DFT results

Task: estimate the GGA-PBE result for MoC/HfO2 (2.5 nm)/SiO2 (0.7 nm) with 2 Sc in the cap plane.
Answer: work of separation 4.53 J/m²

Task: estimate the PBEsol rigid separation result for the TiN gate on the HfO2/SiO2 dielectric bilayer (1.8 nm/0.7 nm) with 3 O-plane and 4 contact-plane sites unoccupied and a cap plane containing 1 aluminum and 2 zirconium atoms.
Answer: work of separation 9.54 J/m²

Q: What does LDA give for the type-B CoSi2/Si interface with 1/3 ML Al in plane 0 and a doping concentration of 2.05 × 10²⁰ cm⁻³?
A: The work of separation is 3.52 J/m², the Fermi level's depth in the slab's own bands is 0.00 eV, the log10 of the n-type contact resistivity is -8.87 Ω cm² and the log10 of the p-type contact resistivity is -8.86 Ω cm².

Q: What does GGA-PBE give for the WC/2.6 nm HfO2/0.5 nm SiO2 gate stack with 2 C in the O layer?
A: The work of separation is 7.13 J/m².

Q: What does GGA-PBE give for the ZrN/HfO2/SiO2 heterostructure (t_HfO2 = 1.8 nm, t_SiO2 = 0.7 nm) whose cap, oxygen and contact planes respectively contain 1 Zr, 3 vacant site(s) and 4 vacant site(s)?
A: The work of separation is 8.85 J/m².

Q: What does GGA-PBE give for HfN/HfO2 (2.5 nm)/SiO2 (0.5 nm) with 3 C in the oxygen plane and 2 W in the contact plane?
A: The work of separation is 8.22 J/m².

Q: What does GGA-PBEsol give for NiSi2 on Si, type A, Cu first, doped to 3 × 10²⁰ cm⁻³?
A: The work of separation is 1.74 J/m².

Task: estimate the GGA-PBE result for TiC on 2.1 nm HfO2 and 0.7 nm SiO2, oxygen plane with 3 vacant, contact plane with 4 vacant, second plane with 1 N.
Answer: work of separation 8.98 J/m²